Crystal & System & Functional & Remark & Energy of the final state relative to the neutral site alone and HF in the gas [eV] \\
\hline
a regular Si-O bond near the interface of HfSiO4 on Si(001) & 0.1 Å into the Si from interface 1, the upper (001) face of Si against HfSiO4, total charge 0, reaction: Si-O + HF → Si-F + H-O & r2SCAN & one path at one site in one model; the end is hardly a minimum; not checked against measurements & 1.23 \\